DFT results

crystal	case	method	remark	result
otherwise H-covered Si(001)-2×1	band of the antisymmetric deformation of SnH3 bonded to Ge (2 modes per cell) at the reacting site after the step SnH4(g) → SnH3* + H* (at the two atoms of one dimer (bare Ge and bare Ge)), 2.4 nm² cell	r2SCAN+rVV10	the product may have lower forms	minimum harmonic wavenumber among the band's modes 714 cm⁻¹; position of the band's highest-lying mode in the harmonic approximation 718 cm⁻¹
α-cristobalite SiO2(101) with 4.9 single silanols per nm²	band of the symmetric N-C stretch of CH3 bonded to N (mixed with the rock of CH3 bonded to N; 2 modes per cell) at the reacting site after the step O-H* + HfCp(NMe2)3 → O-Hf(C5H5)(NMe2)2* + HNMe2, 1.6 nm² cell	r2SCAN+rVV10	such values missed their lab check in r2SCAN+rVV10; the product may have lower forms	minimum harmonic wavenumber among the band's modes 938 cm⁻¹; position of the band's highest-lying mode in the harmonic approximation 963 cm⁻¹; harmonic IR band position for out-of-plane polarization 938 cm⁻¹; infrared absorption wavenumber (harmonic approx., in-plane field) 948 cm⁻¹